DFT results

crystal & space group & system & theory & result \\
\hline
In$_2$AuCuPd$_6$ & #2 & -0.8% biaxial strain parallel to (001) & DFT-r2SCAN & DOS near E$_F$ (about ±0.4 eV) 0.368 states/eV per atom; ΔE vs. the undeformed cell 1.742 meV/atom; mean in-plane stress σ$_∥$ (positive = tensile) -2.293 GPa \\
ZnRu$_4$V$_3$ & #166 & - & DFT-PBEsol & frequency of the lowest Γ-point optical mode (negative values denote imaginary frequencies) 133.8 1/cm \\
Hf2CrMn & Fm-3m & - & WC & DOS near E$_F$ (about ±0.2 eV) 1.101 states/eV per atom; avg. Fermi velocity v$_F$ 3.241 10⁵ m/s; spin polarisation near the Fermi level -75.11 %; maximum local spin moment 1.855 Bohr magnetons \\
PbSiC2 & Pmm2 & at 1.5 GPa & rev-vdW-DF2 & mean atomic volume 15.2 Å³ per atom \\